Simulation summary

Within PBEsol ΔSCF on r2SCAN+rVV10 geometries, a surface Al atom (bonded to 5 O; 2.4 Å below the adsorbate-free surface's top heavy atom) beside intact adsorbed ZnEt2 on bare amorphous Al2O3 (coverage 0.90 per nm²) (remark: its lab check passed, but had no case like this; one small patch, and a learned potential made the glass; at best metastable, as a reacted form is lower; a bond of the surface opens) is found to have an Al 2p3/2 binding energy shift relative to the substrate peak of 0.46 eV. An Al atom (bonded to 3 C, and to N of the surface) of intact adsorbed AlMe3 on AlN(10-10) slab with each top Al terminated by a single NH2 and each top N by a single H (adsorbate coverage of 1.08 per nm²) was studied in HSE06 ΔSCF on r2SCAN+rVV10 geometries (remark: not checked against measurements), where its Al 2p3/2 chemical shift referenced to Al bonded to 3 C in trimethylaluminum (TMA) vapor equals -3.13 eV.